Calculated properties

| formula | space group | method | average volume per atom [Å^3/atom] |
|---|---|---|---|
| BeCdPb2As4 | C2 | r²SCAN | 26.5 |
| InAsF6 | R-3 | HSE | 16.9 |
| Sr2ZnNAs | P2_1/m | GGA-PBEsol | 22.0 |
| Cu2Sn2As3Sb | C2 | r²SCAN | 25.1 |